[r2SCAN+rVV10 + transition-state theory with a kT/h prefactor] SiO2 on Si(110), Si dangling bond (backed by three Si, a centre of the Pb family) near the interface, 0.9 Å into the Si from interface 1, total charge 0, reaction: Si• + HCl → Si-Cl + H (remark: one path at one site in one model; the released atom ends up bonded, not free; not checked against measurements): common logarithm of the zero-point-corrected back-reaction rate in s⁻¹ at 125 °C = -0.1, common logarithm of the zero-point-corrected back-reaction rate in s⁻¹ at 400 °C = 5.5
[r2SCAN+rVV10] Hf0.5Zr0.5O2 (polar orthorhombic Pca2₁) doped with Gd on 6.25% of the cation sublattice and charge-balanced by vacancies on 1.56% of O sites, (111) thin film, in-plane biaxial strain +2%, one Hf15Zr15Gd2O63 quasirandom supercell, homogeneous ferroelectric switching along the Pbcm path in which O²⁻ penetrates the cation planes: average displacement of the anions with respect to the cations = 0.757 angstrom, effective charge per anion over the polarisation reversal path = -2.02 e
[r2SCAN-D4/SMD//B3LYP-D4] aqueous cleavage of the Si-Ge bond of Si(OSiH3)3-GeH3 (a cluster model of SiGe under its native oxide) by HF, 3 added explicit waters, c(etchant) = 1 mol/L, along the associative path (remark: this method missed its lab check): Gibbs free energy of the reactant complex relative to the separated reactants at 25 °C = 34.6 kJ mol⁻¹, G_rel of the Si–F bond-forming, H-transfer transition state TS1 (25 °C, zero at separated reactants) = 54.9 kJ mol⁻¹, G(first intermediate, adduct) − G(separated reactants) at 25 °C = 45.9 kJ mol⁻¹, relative free energy of TS2 at 25 °C (Si-Ge cleavage, separated reactants taken as zero) = 73.1 kJ mol⁻¹, relative Gibbs energy of the post-reaction complex (25 °C, separated reactants as zero) = -73.0 kJ mol⁻¹
[r2SCAN+rVV10] HCl on the bare surface of amorphous HfO2, coverage 0.84 per nm², reacted: split into Cl (on Hf) and H (on O), 1 Cl-H bond opened (remark: not checked against measurements; one small patch, and a learned potential made the glass; other products may be lower): reactive adsorption energy relative to the gas-phase molecule (negative = exothermic) = -2.73 eV
[DD-r2SCAN] 4H-SiC in P63mc, S_Si defect, at a cubic (k) Si lattice site, total spin moment 0 μB in the +2 charge state and 1 μB in the +1 charge state (remark: the same atoms are lower as another defect; such values missed their lab check): lattice relaxation energy in charge state +2, starting from the relaxed structure of charge state +1 = 1.30 eV, mean number of phonons emitted (Huang–Rhys factor) on relaxing in charge state +2 from the charge +1 geometry = 18, effective vibrational quantum ħΩ at charge +2 along the generalized coordinate Q between charge states +2 and +1 = 72 meV, lattice relaxation energy in charge state +1, starting from the relaxed structure of charge state +2 = 0.90 eV, mean number of phonons emitted (Huang–Rhys factor) on relaxing in charge state +1 from the charge +2 geometry = 18, effective vibrational quantum ħΩ at charge +1 along the generalized coordinate Q between charge states +2 and +1 = 48 meV
[r2SCAN] cubic Ge in Fd-3m, under uniaxial strain perpendicular to (100), in-plane lattice parameters fixed: true stress at 1.2% tensile strain = 1.45 GPa, true stress at 3% tensile strain = 3.57 GPa, true stress at 6% tensile strain = 6.85 GPa, true stress at 9% tensile strain = 9.61 GPa, true stress at 12% tensile strain = 12.1 GPa, true stress at 15% tensile strain = 14.0 GPa
[PBEsol + non-self-consistent spin-orbit coupling on rescaled r2SCAN geometries] cubic Mo3Si in Pm-3n, unsupported (110) film with a thickness of 0.78 nm, made, 9 atomic layers thick, Si-terminated top and bottom, current in the [001] direction at 300 K (remark: not checked against measurements): ballistic conductance divided by width (Gb/W) = 5.06 G₀/nm, ballistic conductance per unit area = 0.507 ×10¹⁵ S/m², ratio of ballistic conductance per cross-sectional area to that of the bulk = 0.630, relative conductivity σ/σ_bulk (constant-τ approximation, same τ for both) = 0.357
[r2SCAN-D4//ωB97X-D3(BJ)] the gas-phase oxidative addition RhCl(CO) + H2 → RhH2Cl(CO) (remark: the same calculation in ωB97M-V missed its lab check on activation energies; spin-contaminated): enthalpy of activation at 298 K (singlet pathway, from separated reactants) = 25.1 kJ mol⁻¹